Calculated properties

Within LDA, C15 yttrium dialuminide is found to have a DOS within ~0.4 eV of EF of 0.534 states/eV per atom.

The neutral V_Al defect in fluorite-type Al2Cu (48 atoms/cell) was studied in r2SCAN (remark: doubtful), where its DOS within ~0.4 eV of EF equals 0.326 states/eV per atom.

rhombohedral V3Sb2 in No. 166 was studied in LDA, where its DOS within ~0.4 eV of EF equals 0.778 states/eV per atom.

The N_C defect (site 5 of 5) in trigonal TaSi4C5 in No. 156 (substitution level 1/20) was studied in PBEsol, where its DOS within ~0.4 eV of EF equals 0.272 states/eV per atom.

HfVMo2 in P2/m was studied in LDA, where its DOS within ~0.4 eV of EF equals 1.024 states/eV per atom.

Within r²SCAN+rVV10, a 2D form of Nb3WTe6S2 is found to have a DOS within ~0.4 eV of EF of 0.481 states/eV per atom.

The La_Ba defect in EuGe2-type barium silicide (substitution level 1/9) was studied in r2SCAN, where its DOS within ~0.4 eV of EF equals 0.317 states/eV per atom.

Within PBEsol, the F_O defect (site 2 of 2) in tetragonal SrBaNb2O6 in No. 123 (with 8.33% fluorine) is found to have a DOS within ~0.4 eV of EF of 0.255 states/eV per atom.

monoclinic Hf2Ta3C5 in No. 12 was studied in PBEsol, where its DOS within ~0.4 eV of EF equals 0.272 states/eV per atom.

Within PBEsol, a 2D form of HfSn2STe4Se is found to have a DOS within ~0.4 eV of EF of 0.291 states/eV per atom and a mixing energy relative to isostructural HfSn2SSe5 and HfSn2STe5 sheets of 8.035 meV per atom.

The neutral V_Cu defect in tetragonal SnCuPF in No. 123 (32 atoms/cell) was studied in r2SCAN, where its DOS within ~0.4 eV of EF equals 0.155 states/eV per atom.

trigonal Ag5Pb2O6 in No. 162 was studied in LDA, where its DOS within ~0.4 eV of EF equals 0.124 states/eV per atom.

Within PBEsol, the Ga_Si defect (next to 1 Co, 3 Ni, 3 Si and 3 W) in rhombohedral WCo2Ni2Si7 in No. 160 (with 4.76% gallium) is found to have a DOS within ~0.4 eV of EF of 0.311 states/eV per atom.

Within PBE+D3(BJ), orthorhombic Mg3PSb in No. 67 is found to have a DOS within ~0.4 eV of EF of 0.219 states/eV per atom.

The S_N defect (site 3 of 4) in trigonal ordered W0.5Mo0.5N in No. 156 (6.25% S-doped, under -1.6% (0001) epitaxial strain) was studied in PBE, where its DOS within ~0.4 eV of EF equals 0.415 states/eV per atom.

Within PBEsol, orthorhombic Ge2SiC in No. 25 is found to have a DOS within ~0.4 eV of EF of 0.240 states/eV per atom.

The neutral V_Nb defect in orthorhombic Ta2NbC3 in No. 71 (30 atoms/cell) was studied in LDA, where its DOS within ~0.4 eV of EF equals 0.278 states/eV per atom.

The Pb_In defect (site 3 of 3) in tetragonal La2CoIn8 in No. 123 (with 12.5% lead) was studied in LDA, where its DOS within ~0.4 eV of EF equals 0.509 states/eV per atom.

Within PBE, hexagonal TiNbAlC in No. 187 is found to have a DOS within ~0.4 eV of EF of 0.358 states/eV per atom.

HfNbS4 in P-3m1 was studied in PBE+D3(BJ), where its DOS within ~0.4 eV of EF equals 0.340 states/eV per atom.

Tl2AgTiF6 in Fm-3m was studied in PBE (remark: doubtful), where its DOS within ~0.4 eV of EF equals 0.494 states/eV per atom.

Within PBEsol, the neutral C_S defect in zirconium sulfocarbide MAX phase (32 atoms/cell) is found to have a DOS within ~0.4 eV of EF of 0.234 states/eV per atom.

Within r2SCAN, tetragonal ordered Ba0.1Sr0.1Ca0.8 in No. 83 is found to have a DOS within ~0.4 eV of EF of 1.134 states/eV per atom.

Within PBEsol, trigonal ScInAlAs3 in No. 156 is found to have a DOS within ~0.4 eV of EF of 0.304 states/eV per atom.